Calculated properties

According to r2SCAN meta-GGA, Va$_\text{Te}^{0}$ in titanium monotelluride (TiTe) in I4$_1$md (36-atom cell, Ti-rich) has an energy of formation of 2.43 eV.
At the DFT (PBEsol) level, O$_\text{i}^{0}$ in sodium aurate (NaAuO$_2$) in P2$_1$/m (32-atom cell, from the pure elements) shows an energy of formation of 0.71 eV.
At the HSE06 hybrid DFT level, Cr$_\text{Sn}$ in kesterite-type CZTSe (12.5% Cr) shows a total magnetic moment per cell of 2.002 μ_B and a largest single-site spin moment (m$_{max}$) of 3.211 μ_B.
According to rSCAN, the (110) facet of Pb$_3$Se$_2$Sn$_2$Te$_3$ in C2/m (8.3 Å film) has a CBM depth below vacuum of 3.88 eV.
According to SevenNet-l3i5 (machine-learned potential), Zr$_\text{Ti}$ in Ga$_2$Nb$_2$Ti in P4/mbm (1 in 6) has an energy of substitution of 0.10 eV.
According to r2SCAN meta-GGA, the (11-20) surface of B4PAsSb2 in R3m (7.0 Å film) has a mean NN distance of 2.045 Å, an extent of the slab's atomic coordinates along the surface normal of 6.051 Å and a smallest interatomic separation of 1.902 Å.
According to HSE06 hybrid DFT, YPt2Ge in P63/mmc has an average DOS within approximately ±0.2 eV of the Fermi level of 0.346 states/eV per atom.
According to HSE06 hybrid DFT, a 2D slab of O$_6$Pt$_2$Sn has a calculated largest eigenvalue gap in the neighborhood of the Fermi level of 3.519 eV and a calculated HOMO-LUMO gap of 3.519 eV.
At the PBEsol+DMFT level, PtTiY in P-62m shows a maximum dynamically screened moment of a d shell in the paramagnetic state of 0.315 μ_B, a largest instantaneous d-shell magnetic moment of 1.668 μ_B and a quasiparticle mass enhancement 1/Z of 1.227.
At the optPBE-vdW level, the (010) surface of Ca3Pt2Au in Cmmm (14.7 Å film) shows an average DOS within approximately ±0.2 eV of the Fermi level of 0.336 states/eV per atom.
According to r2SCAN meta-GGA, Ru$_\text{Fe}$ (14-fold site) in Fe$_3$Ta$_2$Ti in P4/mmm (1 in 12) (remark: doubtful) has an energy of substitution of -1.01 eV.
According to GAM, the (010) surface of MgPdGa in Pnma (6.3 Å film) has a workfunction of 3.92 eV.